Relaxed structures from a DFT study of Sn on Zn's site in Zn4SeS3 (P-43m)

They can include metastable forms and reference structures, such as a clean host or a free molecule. Learned potentials proposed many of the starting structures, and made any amorphous part.

A periodic cell (S18Se6SnZn23, charge +2), relaxed in r2SCAN with forces of up to 0.30 eV/Å left:
48
Lattice="-5.4591 -5.4591 5.4591 -5.4591 5.4591 5.4591 -5.4591 0 -10.9182" pbc="T T T"
Zn -6.915 1.343 -6.809
S -8.144 -2.697 -5.482
Se -10.908 0.01 -5.453
Se -5.448 0.002 -5.463
S -8.191 2.732 -5.459
Sn -9.537 -4.086 -4.08
Zn -9.507 1.392 -4.059
Zn -6.788 -1.339 -3.975
S -10.939 -2.691 -2.695
S -8.182 0.015 -2.725
S -2.734 -0.004 -2.735
S -10.908 2.729 -2.739
Zn -12.26 1.336 -1.465
Zn -4.059 -1.382 -1.385
Zn -6.839 1.41 -1.39
Zn -6.779 -3.985 -1.324
Zn -9.441 -1.334 -1.335
Zn -9.554 3.987 -1.333
S -8.185 -2.726 0.012
Se -10.919 0.006 0.009
Se -5.464 -0.002 -0.002
S -8.175 2.721 0.007
Zn -9.513 -4.051 1.409
Zn -12.256 -1.461 1.359
Zn -6.856 -1.376 1.405
Zn -9.498 1.4 1.409
Zn -4.093 1.404 1.385
Zn -6.86 4.063 1.402
S -10.908 -2.728 2.735
S -5.454 -2.732 2.725
S -8.182 0.006 2.729
S -2.731 0.008 2.715
S -10.897 2.731 2.732
S -5.471 2.724 2.731
S -13.606 -0.022 2.772
Zn -6.928 -3.992 3.991
Zn -9.508 -1.383 4.044
Zn -4.117 -1.345 4.004
Zn -4.01 3.99 3.99
Zn -6.866 1.397 4.059
Se -5.524 5.395 5.393
S -8.201 -2.736 5.459
Se -10.915 -0.018 5.458
S -8.191 2.726 5.455
Zn -6.917 -1.35 6.783
Zn -9.534 1.403 6.837
Zn -6.923 3.994 6.911
S -8.198 -0.001 8.181

A periodic cell (S18Se6SnZn23), relaxed in r2SCAN:
48
Lattice="-5.4591 -5.4591 5.4591 -5.4591 5.4591 5.4591 -5.4591 0 -10.9182" pbc="T T T"
Zn -6.835 -1.378 -9.532
Zn -6.966 1.358 -6.838
S -8.035 -2.508 -5.793
Se -5.421 0.011 -5.519
Se -10.848 -5.376 -5.393
S -8.241 2.695 -5.443
Zn -6.832 -1.367 -4.124
Zn -9.537 1.352 -4.077
Sn -9.225 -3.797 -3.763
S -8.215 -0.05 -2.757
S -5.403 2.614 -2.751
S -10.9 2.699 -2.784
S -5.505 -2.742 -2.74
S -2.696 -0.041 -2.729
S -11.26 -2.519 -2.577
Zn -12.293 1.37 -1.497
Zn -14.982 -1.382 -1.375
Zn -9.594 -1.373 -1.384
Zn -4.077 -1.411 -1.42
Zn -6.88 1.357 -1.426
Zn -9.539 3.897 -1.33
S -8.212 -2.754 -0.065
Se -10.968 0.02 0.031
Se -5.471 -0.017 -0.014
S -8.181 2.628 0.061
Zn -6.917 -1.402 1.348
Zn -9.452 -4.118 1.373
Zn -12.244 -1.556 1.364
Zn -4.094 1.435 1.362
Zn -6.847 4.024 1.389
Zn -9.545 1.368 1.451
S -2.757 0.034 2.64
S -5.526 -2.723 2.681
S -8.204 -0.026 2.736
S -5.453 2.733 2.75
S -13.431 -0.391 2.939
Zn -4.135 -1.332 3.912
Zn -9.555 -1.427 4.022
Zn -6.874 1.396 4.049
Zn -6.851 -4.072 4.063
Zn -12.301 1.328 4.069
S -8.225 -2.739 5.41
Se -5.491 -0.025 5.435
S -8.177 2.752 5.445
Se -10.883 -0.022 5.484
Zn -7.015 -1.328 6.797
Zn -9.539 1.457 6.842
S -8.27 0.047 8.175

A periodic cell (S18Se6SnZn23, charge -2), relaxed in r2SCAN with forces of up to 0.18 eV/Å left:
48
Lattice="-5.4591 -5.4591 5.4591 -5.4591 5.4591 5.4591 -5.4591 0 -10.9182" pbc="T T T"
Zn -6.844 1.304 -6.786
S -7.794 -2.298 -5.949
S -8.187 2.689 -5.46
Se -10.9 -0.04 -5.448
Se -5.477 -0.034 -5.319
Zn -9.486 1.396 -4.068
Sn -9.144 -3.67 -3.974
Zn -12.324 3.998 -4.017
Zn -7.04 -1.674 -3.771
S -10.869 2.67 -2.755
S -2.664 0.018 -2.742
S -8.205 0.077 -2.657
S -11.11 -2.541 -2.481
Zn -7.305 -3.571 -1.952
Zn -12.31 1.354 -1.48
Zn -6.824 1.438 -1.381
Zn -3.894 -1.364 -1.334
Zn -9.556 -1.282 -1.285
Zn -9.596 3.967 -1.258
S -8.211 -2.665 0.043
Se -5.42 -0.015 -0.004
Se -10.997 0.077 0.126
S -8.156 2.662 0.076
Zn -4.046 1.454 1.332
Zn -9.472 -4.084 1.377
Zn -6.828 -1.408 1.403
Zn -6.798 4.091 1.355
Zn -12.319 -1.501 1.451
Zn -9.451 1.369 1.483
S -2.721 0.091 2.63
S -10.841 -2.77 2.746
S -5.448 -2.738 2.722
S -5.461 2.692 2.702
S -8.132 -0.048 2.776
S -10.654 2.764 2.817
S -13.556 -0.326 2.948
Zn -4.075 -1.315 3.918
Zn -6.813 -4.087 4.076
Zn -9.571 -1.343 4.116
Zn -6.838 1.396 4.086
Zn -4.096 3.997 4.073
S -8.161 -2.696 5.424
Se -11.017 0.079 5.377
Se -5.584 5.28 5.392
S -8.175 2.653 5.528
Zn -9.598 1.313 6.82
Zn -6.905 -1.387 6.891
S -8.257 -0.015 8.198

A periodic cell (S18Se6SnZn23, charge -4), relaxed in r2SCAN with forces of up to 0.18 eV/Å left:
48
Lattice="-5.4591 -5.4591 5.4591 -5.4591 5.4591 5.4591 -5.4591 0 -10.9182" pbc="T T T"
Zn -6.742 1.435 -6.799
S -8.195 -2.558 -5.764
Se -10.891 0.048 -5.45
S -8.217 2.753 -5.5
Se -5.604 -0.089 -5.33
Zn -4.071 1.288 -4.123
Zn -9.434 1.435 -4.029
Sn -9.045 -4.479 -3.593
Zn -7.454 -2.154 -3.584
S -2.673 -0.048 -2.797
S -10.869 2.8 -2.802
S -11.084 -2.508 -2.67
S -8.162 -0.011 -2.706
S -13.624 0.092 -2.673
S -5.272 2.595 -2.719
Zn -9.799 4.721 -1.795
Zn -7.094 -3.999 -1.67
Zn -9.555 -1.359 -1.371
Zn -3.976 -1.37 -1.401
Zn -12.215 1.523 -1.389
Zn -6.811 1.483 -1.414
S -8.214 -2.726 0.026
Se -5.418 -0.015 -0.003
Se -10.877 0.076 0.035
S -8.114 2.569 0.157
Zn -12.862 -0.817 1.105
Zn -6.791 4.014 1.325
Zn -6.888 -1.39 1.357
Zn -4.025 1.431 1.353
Zn -9.431 1.352 1.501
S -2.661 0.101 2.649
S -5.467 -2.647 2.692
S -5.409 2.713 2.724
S -8.141 -0.069 2.82
S -10.756 2.716 2.798
S -12.949 -0.838 3.445
Zn -4.048 -1.234 3.932
Zn -6.928 -3.996 3.951
Zn -9.609 -1.421 4.093
Zn -6.829 1.414 4.058
Se -5.589 -5.4 5.282
S -8.168 -2.677 5.454
S -8.148 2.732 5.473
Se -10.83 0.085 5.552
Zn -6.798 4.119 6.792
Zn -6.919 -1.291 6.87
Zn -9.481 1.435 6.919
Zn -9.538 -1.341 9.528

A periodic cell (S18Se6SnZn23, charge -3, atomic moments summing to 0.5 μB), relaxed in r2SCAN with forces of up to 0.17 eV/Å left:
48
Lattice="-5.4591 -5.4591 5.4591 -5.4591 5.4591 5.4591 -5.4591 0 -10.9182" pbc="T T T"
Zn -6.787 1.431 -6.794
S -8.192 -2.561 -5.753
Se -10.891 0.048 -5.472
S -8.209 2.779 -5.459
Se -5.618 -0.083 -5.351
Zn -4.069 1.286 -4.178
Zn -9.468 1.431 -4.039
Zn -7.454 -2.121 -3.571
Sn -9.09 -4.391 -3.513
S -2.683 -0.003 -2.812
S -5.318 2.616 -2.761
S -10.912 2.775 -2.806
S -11.071 -2.534 -2.665
S -8.199 0.004 -2.701
S -13.629 0.066 -2.713
Zn -9.863 4.638 -1.812
Zn -7.044 -3.919 -1.631
Zn -3.966 -1.346 -1.415
Zn -12.279 1.496 -1.404
Zn -6.867 1.467 -1.398
Zn -9.587 -1.322 -1.346
S -8.226 -2.68 0.039
Se -5.425 0.013 -0.034
Se -10.964 0.073 0.087
S -8.145 2.601 0.14
Zn -1.352 -1.325 1.314
Zn -4.037 1.444 1.342
Zn -6.803 4.031 1.327
Zn -12.304 -1.44 1.431
Zn -6.867 -1.36 1.36
Zn -9.442 1.365 1.49
S -2.672 0.115 2.639
S -5.448 -2.638 2.671
S -5.405 2.733 2.718
S -8.144 -0.048 2.8
S -10.748 2.751 2.781
S -13.023 -0.743 3.453
Zn -6.888 -3.989 3.935
Zn -4.043 -1.244 3.922
Zn -6.828 1.429 4.045
Zn -9.597 -1.373 4.082
Se -5.564 -5.397 5.281
S -8.183 -2.683 5.411
Se -10.85 0.101 5.526
S -8.148 2.748 5.451
Zn -6.906 -1.318 6.826
Zn -9.476 1.446 6.886
Zn -9.532 -1.334 9.519

A periodic cell (S18Se6SnZn23, charge -1, atomic moments summing to 0.5 μB), relaxed in r2SCAN:
48
Lattice="-5.4591 -5.4591 5.4591 -5.4591 5.4591 5.4591 -5.4591 0 -10.9182" pbc="T T T"
Zn -6.915 1.363 -6.839
S -7.997 -2.485 -5.768
Se -5.409 0.025 -5.475
S -8.23 2.695 -5.464
Se -10.883 -5.42 -5.434
Zn -6.836 -1.373 -4.058
Zn -9.517 1.392 -4.061
Zn -12.273 4.089 -4.103
Sn -9.036 -3.686 -3.583
S -10.915 2.696 -2.769
S -5.416 -2.684 -2.711
S -8.188 0.024 -2.723
S -2.684 -0.022 -2.727
S -5.389 2.646 -2.734
S -11.216 -2.492 -2.547
Zn -6.943 -4.003 -1.478
Zn -12.305 1.366 -1.47
Zn -9.534 -1.364 -1.37
Zn -4.016 -1.385 -1.385
Zn -6.861 1.414 -1.397
Zn -9.563 3.901 -1.318
S -8.196 -2.693 0.042
Se -5.459 -0.004 -0.003
Se -10.948 0.036 0.054
S -8.184 2.644 0.092
Zn -9.447 -4.094 1.407
Zn -12.258 -1.547 1.355
Zn -6.876 -1.371 1.419
Zn -4.069 1.442 1.353
Zn -6.834 4.061 1.378
Zn -9.533 1.38 1.481
S -2.73 0.052 2.64
S -5.488 -2.71 2.716
S -5.455 2.73 2.724
S -8.194 -0.009 2.776
S -13.408 -0.453 2.985
Zn -4.086 -1.321 3.935
Zn -6.818 -4.093 4.079
Zn -9.565 -1.394 4.065
Zn -6.854 1.414 4.064
Zn -4.108 4.081 4.088
S -8.2 -2.718 5.414
Se -10.935 0.044 5.445
Se -5.465 -0.01 5.444
S -8.176 2.732 5.472
Zn -6.974 -1.329 6.815
Zn -9.56 1.429 6.844
S -8.27 0.041 8.18

A periodic cell (S18Se6SnZn23, charge +1, atomic moments summing to 0.7 μB), relaxed in r2SCAN with forces of up to 0.15 eV/Å left:
48
Lattice="-5.4591 -5.4591 5.4591 -5.4591 5.4591 5.4591 -5.4591 0 -10.9182" pbc="T T T"
Zn -6.938 1.359 -6.822
S -8.064 -2.582 -5.64
Se -5.439 0.009 -5.491
S -8.219 2.718 -5.448
Zn -9.525 1.371 -4.066
Sn -9.471 -4.016 -4.01
Zn -6.805 -1.353 -4.046
S -10.902 2.719 -2.76
S -8.198 -0.018 -2.741
S -2.733 -0.027 -2.747
S -5.434 2.676 -2.733
S -11.103 -2.582 -2.605
Zn -12.273 1.363 -1.471
Zn -6.806 -4.05 -1.351
Zn -9.509 -1.352 -1.351
Zn -4.067 -1.403 -1.405
Zn -6.862 1.377 -1.408
Zn -9.538 3.961 -1.336
S -8.197 -2.739 -0.018
Se -10.94 0.013 0.022
Se -5.47 -0.016 -0.015
S -8.18 2.676 0.024
Zn -9.494 -4.078 1.389
Zn -12.253 -1.498 1.37
Zn -6.883 -1.392 1.378
Zn -9.519 1.386 1.428
Zn -4.09 1.405 1.363
Zn -6.86 4.039 1.395
S -5.485 -2.729 2.698
S -8.196 -0.014 2.727
S -2.744 0.019 2.684
S -10.927 2.722 2.725
S -5.468 2.709 2.723
S -13.505 -0.19 2.868
Zn -6.915 -4.024 4
Zn -9.531 -1.407 4.033
Zn -4.119 -1.345 3.964
Zn -6.87 1.386 4.048
Zn -4.035 4.013 4.009
S -8.213 -2.736 5.436
Se -5.47 -0.011 5.449
S -8.197 2.717 5.442
Se -5.544 5.383 5.371
Se -10.904 -0.029 5.47
Zn -6.956 -1.345 6.801
Zn -9.54 1.415 6.84
Zn -6.907 4.013 6.881
S -8.225 0.023 8.181

A periodic cell (S18Se6SnZn23, charge -2), relaxed in r2SCAN with forces of up to 0.30 eV/Å left:
48
Lattice="-5.4591 -5.4591 5.4591 -5.4591 5.4591 5.4591 -5.4591 0 -10.9182" pbc="T T T"
Zn -6.889 1.324 -6.828
S -7.924 -2.436 -5.842
S -8.23 2.682 -5.482
Se -5.466 -0.039 -5.429
Zn -9.515 1.397 -4.066
Zn -6.935 -1.539 -3.912
Sn -9.158 -3.807 -3.833
S -2.698 -0.017 -2.768
S -10.917 2.676 -2.769
S -8.206 0.052 -2.706
S -5.383 2.645 -2.733
S -11.174 -2.527 -2.524
Zn -7.353 -3.511 -1.953
Zn -12.3 1.332 -1.466
Zn -9.509 -1.384 -1.363
Zn -3.938 -1.388 -1.367
Zn -6.856 1.428 -1.409
Zn -9.564 3.921 -1.327
Se -5.455 -0.034 -0.033
S -8.208 -2.679 0.093
Se -10.964 0.019 0.067
S -8.18 2.623 0.077
Zn -4.064 1.398 1.32
Zn -6.813 4.065 1.339
Zn -9.489 -4.119 1.366
Zn -12.3 -1.539 1.392
Zn -6.849 -1.389 1.425
Zn -9.494 1.335 1.467
S -2.731 0.042 2.633
S -5.476 -2.741 2.721
S -5.468 2.663 2.673
S -8.167 -0.043 2.783
S -10.719 2.77 2.759
S -13.41 -0.429 3.013
Zn -4.086 -1.339 3.928
Zn -6.869 -4.093 4.041
Zn -4.113 3.997 4.025
Zn -9.605 -1.361 4.102
Zn -6.86 1.395 4.066
Se -5.61 5.282 5.325
S -8.202 -2.72 5.414
Se -5.458 -0.035 5.45
Se -11.014 0.07 5.391
S -8.204 2.651 5.499
Zn -6.948 -1.375 6.842
Zn -9.614 1.317 6.826
Zn -6.877 4.005 6.843
S -8.264 -0.006 8.183

A periodic cell (S36Se12SnZn47, charge +2), relaxed in r2SCAN:
96
Lattice="5.4591 10.9182 5.4591 5.4591 5.4591 -10.9182 -5.4591 10.9182 -5.4591" pbc="T T T"
Sn 1.382 17.745 -14.993
Zn 1.336 14.9 -12.236
Se 0.013 10.917 -10.909
S 2.747 13.643 -10.905
Se 0.006 16.384 -10.897
S 2.734 19.11 -10.892
Zn 3.984 9.595 -9.587
Zn 1.409 12.316 -9.509
Zn -1.416 14.964 -9.528
Zn 4.062 14.99 -9.499
Zn 1.407 17.777 -9.487
Zn 4.076 20.446 -9.494
S 2.733 10.924 -8.17
S 5.461 13.649 -8.189
S 0.01 13.666 -8.194
S 2.735 16.379 -8.181
S 5.459 19.097 -8.184
S 2.728 21.829 -8.186
S 5.461 24.545 -8.179
S 5.426 8.239 -8.139
Zn 1.391 9.505 -6.876
Zn -1.318 12.255 -6.938
Zn 4.072 12.335 -6.852
Zn 1.417 14.985 -6.853
Zn 6.846 14.974 -6.86
Zn 1.39 20.429 -6.869
Zn 6.841 20.436 -6.872
Zn 3.981 6.797 -6.779
Zn 6.937 9.592 -6.78
Zn 4.062 17.778 -6.848
Zn 4.047 23.202 -6.843
Se 0.022 10.925 -5.453
Se 5.453 10.924 -5.453
S 2.727 13.644 -5.465
S 8.185 13.646 -5.457
S -2.676 13.695 -5.488
Se 0.008 16.383 -5.465
Se 5.452 16.365 -5.465
S 2.721 19.105 -5.466
S 8.173 19.101 -5.456
Se 0.011 5.458 -5.447
S 2.725 8.207 -5.449
Zn 1.411 6.857 -4.051
Zn -1.317 9.442 -4.124
Zn 1.433 12.318 -4.052
Zn 4.05 14.969 -4.071
Zn 1.417 17.772 -4.057
Zn 6.821 17.765 -4.065
Zn 4.064 20.417 -4.086
Zn 4.066 9.527 -4.043
Zn 6.861 12.314 -4.042
Zn 9.444 14.902 -3.972
Zn -1.318 15.053 -3.979
S -2.724 5.452 -2.725
S 2.749 5.463 -2.725
S 0.014 8.185 -2.713
S 5.454 8.185 -2.732
S -2.666 10.882 -2.667
S 2.739 10.921 -2.723
S 5.453 13.646 -2.739
S 0.028 13.651 -2.724
S 2.733 16.369 -2.731
S 8.169 16.38 -2.725
S 0.003 19.105 -2.733
S 5.452 19.103 -2.731
S 2.736 21.839 -2.749
Zn 1.34 4.127 -1.47
Zn 1.488 20.361 -1.474
Zn -1.41 6.856 -1.413
Zn 4.068 6.875 -1.388
Zn 1.42 9.531 -1.397
Zn 4.073 12.319 -1.396
Zn 1.428 14.986 -1.382
Zn 6.834 14.959 -1.397
Zn 4.076 17.742 -1.413
Zn -1.375 17.788 -1.375
Zn -1.31 12.403 -1.312
Se 0.01 5.479 0.006
S 2.73 8.19 0.001
Se 0.013 10.907 0.012
Se 5.455 10.905 -0.007
S 2.736 13.637 0.002
S 8.188 13.645 -0.008
Se 0.006 16.372 0.005
S 2.74 19.086 0.001
Zn 1.41 6.881 1.409
Zn 4.058 9.515 1.387
Zn 1.408 12.323 1.408
Zn 6.855 12.306 1.362
Zn 4.048 14.978 1.382
Zn 1.406 17.754 1.406
S 2.74 5.482 2.741
S 2.731 10.908 2.731
S 5.465 13.642 2.714
Zn 3.994 12.387 3.993
Se 5.382 10.828 5.381

A periodic cell (S36Se12SnZn47), relaxed in r2SCAN:
96
Lattice="5.4591 10.9182 5.4591 5.4591 5.4591 -10.9182 -5.4591 10.9182 -5.4591" pbc="T T T"
Zn 1.381 14.852 -12.245
Se -0.006 16.376 -10.967
S 2.712 19.091 -10.962
S 2.759 13.584 -10.874
Zn -1.401 14.984 -9.556
Zn 1.392 17.765 -9.554
Zn 3.931 9.606 -9.544
Zn 1.377 12.307 -9.535
Zn 4.075 14.956 -9.512
Zn 4.041 20.422 -9.546
S 0.036 13.678 -8.255
S 2.661 10.972 -8.164
S 5.479 13.644 -8.173
S 2.731 16.379 -8.219
S 5.445 19.105 -8.21
S 2.715 21.831 -8.217
S 5.45 24.54 -8.198
S 5.12 8.387 -8.008
Zn -1.337 12.304 -6.983
Zn 1.372 9.524 -6.862
Zn 4.04 12.335 -6.86
Zn 1.398 14.989 -6.881
Zn 6.874 14.997 -6.852
Zn 4.044 17.777 -6.883
Zn 1.387 20.435 -6.884
Zn 6.837 20.432 -6.884
Zn 4.035 23.221 -6.882
Zn 3.936 6.843 -6.799
Zn 6.793 9.551 -6.835
S -2.542 13.846 -5.793
Se -0.043 10.918 -5.47
S 2.699 13.653 -5.463
S 8.22 13.678 -5.458
Se 0.038 16.43 -5.48
Se 5.439 16.379 -5.473
S 2.725 19.117 -5.483
S 8.161 19.114 -5.477
Se 5.445 21.833 -5.479
S 2.668 8.217 -5.424
Se -5.359 11.019 -5.363
Se 5.442 10.971 -5.426
Zn 1.388 6.844 -4.083
Zn -1.32 9.39 -4.085
Zn 4.043 9.528 -4.065
Zn 1.372 12.305 -4.073
Zn 6.867 12.357 -4.062
Zn -1.366 15.016 -4.119
Zn 4.038 14.976 -4.075
Zn 9.555 15.013 -4.051
Zn 1.401 17.817 -4.056
Zn 6.832 17.782 -4.075
Zn 4.049 20.43 -4.082
Sn -3.747 12.619 -3.748
S 2.757 5.509 -2.801
S 5.46 8.192 -2.764
S 2.717 21.834 -2.763
S 0.046 8.121 -2.706
S 2.703 10.918 -2.733
S -0.038 13.629 -2.749
S 5.438 13.656 -2.738
S 2.706 16.373 -2.747
S 8.158 16.373 -2.746
S 0.004 19.137 -2.704
S 5.443 19.108 -2.739
S -2.525 10.573 -2.532
Zn 1.38 4.141 -1.526
Zn -1.398 6.828 -1.399
Zn 4.063 6.873 -1.424
Zn 1.404 9.495 -1.392
Zn -1.359 12.25 -1.362
Zn 4.037 12.317 -1.419
Zn 1.377 14.963 -1.423
Zn 6.838 14.971 -1.415
Zn -1.416 17.774 -1.42
Zn 4.04 17.763 -1.427
Zn 1.41 20.474 -1.371
Se 0.003 5.432 0
S 2.746 8.182 0.013
Se 5.447 10.919 -0.024
S 2.713 13.648 -0.017
S 8.181 13.648 -0.022
Se -0.017 16.366 -0.022
Se 5.443 16.374 -0.019
S 2.723 19.082 -0.015
Se 0.054 10.897 0.05
Zn 1.4 6.848 1.398
Zn 4.066 9.532 1.405
Zn 1.428 12.321 1.423
Zn 6.845 12.321 1.369
Zn 4.04 14.975 1.376
Zn 1.388 17.755 1.382
S 2.716 5.432 2.715
S 5.447 13.655 2.7
S 2.721 16.37 2.718
S 2.768 10.937 2.763
Zn 4.1 12.339 4.096

A periodic cell (S36Se12SnZn47, charge +1, atomic moments summing to 0.7 μB), relaxed in r2SCAN:
96
Lattice="5.4591 10.9182 5.4591 5.4591 5.4591 -10.9182 -5.4591 10.9182 -5.4591" pbc="T T T"
Zn 1.37 14.881 -12.243
Se -0.001 10.919 -10.919
S 2.76 13.615 -10.889
Se 0.004 16.376 -10.92
S 2.732 19.105 -10.919
Zn 3.965 9.587 -9.548
Zn 1.401 12.314 -9.519
Zn -1.407 14.969 -9.538
Zn 4.069 14.977 -9.503
Zn 1.405 17.776 -9.509
Zn 4.061 20.446 -9.516
S 2.697 10.944 -8.163
S 5.467 13.641 -8.183
S 0.027 13.67 -8.223
S 2.737 16.383 -8.193
S 5.457 19.109 -8.196
S 2.723 21.834 -8.191
S 5.451 24.551 -8.184
S 5.274 8.327 -8.042
Zn 1.379 9.51 -6.867
Zn -1.323 12.282 -6.95
Zn 4.053 12.336 -6.851
Zn 1.408 14.991 -6.865
Zn 6.847 14.979 -6.857
Zn 4.062 17.782 -6.865
Zn 1.39 20.433 -6.87
Zn 6.839 20.441 -6.874
Zn 4.041 23.216 -6.854
Zn 3.968 6.821 -6.783
Zn 6.876 9.58 -6.789
S -2.585 13.786 -5.644
Se -0.002 10.917 -5.455
S 8.186 13.649 -5.459
S 2.715 13.653 -5.46
Se 0.03 16.413 -5.472
Se 5.448 16.377 -5.462
S 2.731 19.112 -5.473
S 8.166 19.111 -5.464
S 2.693 8.21 -5.434
Se 5.445 10.955 -5.429
Zn 1.397 6.854 -4.059
Zn -1.325 9.423 -4.089
Zn 4.051 9.529 -4.054
Zn 1.409 12.315 -4.054
Zn 4.049 14.973 -4.07
Zn 1.423 17.791 -4.057
Zn 6.839 17.771 -4.061
Zn 4.06 20.427 -4.084
Zn 6.86 12.332 -4.037
Sn -3.984 12.39 -3.983
Zn 9.477 14.941 -4.018
Zn -1.331 15.039 -4.041
S 2.754 5.485 -2.762
S 0.029 8.156 -2.699
S 5.457 8.194 -2.743
S 2.727 10.923 -2.722
S 0.001 13.646 -2.727
S 5.445 13.653 -2.728
S -2.72 16.378 -2.719
S 2.728 16.374 -2.736
S 8.168 16.374 -2.727
S 0 19.109 -2.732
S 5.449 19.104 -2.737
S 2.733 21.834 -2.749
S -2.585 10.731 -2.585
Zn 1.369 4.128 -1.494
Zn -1.397 6.834 -1.397
Zn 4.067 6.876 -1.407
Zn 1.417 9.518 -1.39
Zn 4.056 12.322 -1.396
Zn 1.403 14.988 -1.398
Zn 6.835 14.967 -1.399
Zn -1.379 17.779 -1.38
Zn 4.065 17.757 -1.418
Zn 1.442 20.401 -1.441
Zn -1.331 12.331 -1.332
Se 0.006 5.449 0.007
S 2.735 8.182 0.007
Se 0.037 10.905 0.037
Se 5.458 10.917 -0.01
S 8.181 13.646 -0.009
S 2.723 13.65 -0.003
Se 0.009 16.378 0.01
Se 5.458 16.378 -0.001
S 2.734 19.091 -0.008
Zn 1.408 6.857 1.408
Zn 4.061 9.521 1.387
Zn 1.417 12.326 1.416
Zn 6.857 12.313 1.382
Zn 4.045 14.982 1.379
Zn 1.409 17.772 1.409
S 2.735 10.911 2.735
S 5.454 13.651 2.708
S 2.73 16.371 2.73
Zn 4.016 12.367 4.017
Se 5.406 10.872 5.406

A periodic cell (S18Se6SnZn23, charge +2), relaxed in HSE06 with forces of up to 0.24 eV/Å left:
48
Lattice="-5.4591 -5.4591 5.4591 -5.4591 5.4591 5.4591 -5.4591 0 -10.9182" pbc="T T T"
Zn -6.916 1.335 -6.809
S -8.137 -2.683 -5.487
Se -5.45 0.008 -5.454
S -8.188 2.73 -5.458
Sn -9.54 -4.086 -4.087
Zn -9.517 1.393 -4.06
Zn -6.783 -1.336 -3.97
S -10.941 -2.682 -2.683
S -8.18 0.023 -2.728
S -2.724 -0.005 -2.725
S -10.915 2.731 -2.733
S -5.455 2.722 -2.721
Zn -12.263 1.332 -1.462
Zn -4.05 -1.386 -1.388
Zn -6.838 1.404 -1.38
Zn -6.777 -3.98 -1.321
Zn -9.427 -1.333 -1.33
Zn -9.562 3.995 -1.329
S -8.185 -2.732 0.024
Se -10.905 0.012 0.009
Se -5.455 -0.009 -0.001
S -8.175 2.729 0.002
Zn -9.509 -4.058 1.422
Zn -12.245 -1.462 1.355
Zn -6.856 -1.375 1.405
Zn -9.482 1.401 1.414
Zn -4.092 1.403 1.386
Zn -6.862 4.066 1.403
Zn -1.474 -1.466 1.455
S -5.456 -2.737 2.709
S -8.182 -0.004 2.738
S -2.743 0.001 2.723
S -10.89 2.727 2.731
S -5.468 2.731 2.729
S -13.596 -0.025 2.774
Zn -6.932 -3.979 3.987
Zn -9.52 -1.385 4.045
Zn -4.136 -1.35 4
Zn -4.003 3.992 3.984
Zn -6.866 1.4 4.051
Se -5.545 5.379 5.372
S -8.21 -2.732 5.457
Se -10.92 -0.018 5.459
Se -5.457 0.015 5.458
S -8.186 2.725 5.451
Zn -6.918 -1.35 6.777
Zn -9.532 1.401 6.828
S -8.196 0 8.172

A periodic cell (S18Se6SnZn23, charge +1, net moment 1 μB), relaxed in HSE06:
48
Lattice="-5.4591 -5.4591 5.4591 -5.4591 5.4591 5.4591 -5.4591 0 -10.9182" pbc="T T T"
Zn -6.937 1.355 -6.819
S -8.081 -2.599 -5.637
Se -5.441 0.008 -5.489
S -8.219 2.719 -5.448
Zn -6.811 -1.356 -4.051
Zn -9.528 1.37 -4.069
Sn -9.458 -4.004 -3.998
S -10.904 2.721 -2.762
S -5.472 -2.735 -2.735
S -8.198 -0.017 -2.742
S -2.73 -0.026 -2.745
S -5.434 2.674 -2.733
S -11.097 -2.6 -2.622
Zn -12.27 1.359 -1.472
Zn -6.81 -4.054 -1.355
Zn -9.512 -1.355 -1.357
Zn -4.067 -1.403 -1.406
Zn -6.861 1.376 -1.405
Zn -9.542 3.96 -1.334
S -8.198 -2.738 -0.022
Se -10.937 0.013 0.02
Se -5.467 -0.018 -0.013
S -8.181 2.677 0.025
Zn -9.494 -4.08 1.387
Zn -12.25 -1.498 1.367
Zn -6.882 -1.391 1.377
Zn -9.52 1.385 1.429
Zn -4.09 1.405 1.36
Zn -6.858 4.04 1.393
S -5.486 -2.73 2.702
S -8.195 -0.016 2.731
S -2.741 0.018 2.681
S -5.465 2.711 2.723
S -13.52 -0.186 2.852
Zn -6.911 -4.027 4.003
Zn -9.535 -1.406 4.037
Zn -4.121 -1.342 3.964
Zn -6.869 1.388 4.049
Zn -4.038 4.014 4.013
S -8.209 -2.736 5.436
Se -5.471 -0.009 5.447
S -8.198 2.718 5.445
Se -5.52 5.408 5.394
Se -10.907 -0.025 5.469
Zn -6.954 -1.342 6.8
Zn -9.544 1.412 6.84
Zn -6.904 4.015 6.877
S -8.228 0.022 8.184

A periodic cell (S18Se6SnZn23), relaxed in HSE06:
48
Lattice="-5.4591 -5.4591 5.4591 -5.4591 5.4591 5.4591 -5.4591 0 -10.9182" pbc="T T T"
Zn -6.83 -1.373 -9.529
Zn -6.959 1.352 -6.836
S -8.05 -2.52 -5.791
Se -5.419 0.008 -5.513
Se -10.827 -5.361 -5.374
S -8.244 2.691 -5.445
Zn -6.836 -1.371 -4.128
Zn -9.539 1.344 -4.079
Sn -9.219 -3.787 -3.761
S -8.215 -0.051 -2.754
S -10.898 2.699 -2.786
S -5.505 -2.738 -2.739
S -2.692 -0.038 -2.721
S -5.403 2.612 -2.749
S -11.253 -2.534 -2.593
Zn -12.289 1.367 -1.495
Zn -14.981 -1.376 -1.371
Zn -9.597 -1.376 -1.386
Zn -4.08 -1.408 -1.416
Zn -6.88 1.357 -1.422
Zn -9.539 3.898 -1.327
S -8.215 -2.753 -0.065
Se -10.967 0.016 0.031
Se -5.476 -0.017 -0.012
S -8.179 2.628 0.067
Zn -6.918 -1.403 1.346
Zn -9.45 -4.118 1.375
Zn -12.244 -1.56 1.36
Zn -4.099 1.435 1.358
Zn -6.844 4.03 1.389
Zn -9.551 1.367 1.45
S -2.754 0.039 2.637
S -5.526 -2.724 2.679
S -8.205 -0.026 2.734
S -5.455 2.738 2.754
S -13.446 -0.385 2.922
Zn -4.135 -1.329 3.908
Zn -9.556 -1.427 4.022
Zn -6.874 1.395 4.05
Zn -6.84 -4.07 4.072
Zn -12.305 1.325 4.065
S -8.223 -2.741 5.409
Se -5.494 -0.027 5.431
S -8.175 2.756 5.445
Se -10.886 -0.021 5.475
Zn -7.014 -1.328 6.794
Zn -9.542 1.455 6.835
S -8.272 0.05 8.175
